Compound, Space group, Case, Method, Remark, Result
h-BN, P63/mmc, "beryllium substitutional on boron adjacent to a beryllium substitutional on boron (Be_B–Be_B), at the measured lattice, charge +1, spin 3/2, about C1 symmetry, nucleus: N with 2 B at 1.45 Å and 1 Be at 1.66 Å, 2.68 Å from the atom with the most spin", PBEsol on HSE06 geometries, -, isotropic ¹⁴N hyperfine coupling a 4.36 MHz; axial ¹⁴N hyperfine coupling b (A∥ = a + 2b) 5.78 MHz; quadrupole coupling eQVzz/h of ¹⁴N 2.76 MHz; net spin on the atom (in its Voronoi cell) 0.377 electrons
hexagonal GaN, -, "lithium substitutional on gallium adjacent to a sulfur substitutional on nitrogen (Li_Ga–S_N), charge 0, spin 1/2, about Cs symmetry, nucleus: N with 3 Ga at 1.94 to 1.97 Å and 1 Li at 2.23 Å, with the most spin", r2SCAN on HSE06 geometries, in a test radical the isotropic part was over 25% off the all-electron value, isotropic ¹⁴N hyperfine coupling a 48.3 MHz; axial ¹⁴N hyperfine coupling b (A∥ = a + 2b) 33.4 MHz
Si2N2O, Cmc21, "Sc on Si's site, charge +1, spin 1, about C1 symmetry, nucleus: N with 2 Si at 1.75 to 1.76 Å and 1 Sc at 2.17 Å, with the most spin", DD-PBE0 on HSE06 geometries, -, isotropic ¹⁴N hyperfine coupling a 13.6 MHz; axial ¹⁴N hyperfine coupling b (A∥ = a + 2b) 19.1 MHz; quadrupole coupling eQVzz/h of ¹⁴N 5.14 MHz; net spin on the atom (in its Voronoi cell) 0.839 electrons
wurtzite AlN, P63mc, "Ca on Al's site next to Li on Al's site, charge -2, spin 1/2, about Cs symmetry, nucleus: N with 2 Al at 1.83 Å, 1 Li at 2.07 Å and 1 Ca at 2.16 Å, with the most spin", PBEsol on HSE06 geometries, -, isotropic ¹⁴N hyperfine coupling a 17.8 MHz; axial ¹⁴N hyperfine coupling b (A∥ = a + 2b) 28.3 MHz; quadrupole coupling eQVzz/h of ¹⁴N 4.51 MHz; net spin on the atom (in its Voronoi cell) 0.616 electrons
beta-Si3N4, -, "mercury substitutional on silicon (Hg_Si), charge +1, spin 3/2, about C1 symmetry, nucleus: N with 2 Si at 1.71 to 1.73 Å and 1 Hg at 2.06 Å, 3.45 Å from the atom with the most spin", HSE06, the ground state is unsure, isotropic ¹⁴N hyperfine coupling a 7.86 MHz; axial ¹⁴N hyperfine coupling b (A∥ = a + 2b) 9.95 MHz; quadrupole coupling eQVzz/h of ¹⁴N 3.57 MHz; field-gradient asymmetry η 0.12; net spin on the atom (in its Voronoi cell) 0.658 electrons; net s spin on the atom (in its PAW sphere) 0.017 electrons
rutile SnO2, -, "nitrogen substitutional on oxygen adjacent to a nitrogen substitutional on oxygen (N_O–N_O), charge +2, spin 1, about C1 symmetry, nucleus: N with 1 N at 1.28 Å and 3 Sn at 2.24 to 2.41 Å, part of the defect, 1.28 Å from the atom with the most spin", r2SCAN on HSE06 geometries, in a test radical the isotropic part was over 25% off the all-electron value, isotropic ¹⁴N hyperfine coupling a 20.2 MHz; axial ¹⁴N hyperfine coupling b (A∥ = a + 2b) 11.9 MHz